DFT (r2SCAN) run on a-InGaZnO4 model prepared by cooling at 3 K/ps, O atom (bonded to 2 In, 1 Ga and 1 Zn; 3.62 Å from the defect) at an O vacancy holding one H (charge +1; as H on metal; the missing O was bonded to 3 In; nearest metals In at 2.1 Å, In at 2.1 Å, In at 2.2 Å, Zn at 2.9 Å and Ga at 3.4 Å) (remark: such values missed their lab check; a learned potential made the glass) finished: oxygen-17 quadrupolar coupling C_Q = -2.31 MHz, EFG tensor asymmetry = 0.52